Q: What does PBE0-D3(BJ)/SMD//B3LYP-D4 give for the aqueous cleavage of the Si-N bond of Si(NH2)-NH at a corner of the cage Si4(NH)6, whose other corners bear H (a cluster model of silicon nitride) by HF2⁻ (3 further explicit waters, etchant at 1 mol/L, associative path) (remark: this method missed its lab check; the change with temperature is unreliable; ωB97M-V's Si-N barriers are far below those from measured etch rates)?
A: The decadic logarithm of the Eyring–Polanyi rate per bond in s⁻¹ at 80 °C with etchant at 1 mol dm⁻³ is 4.9.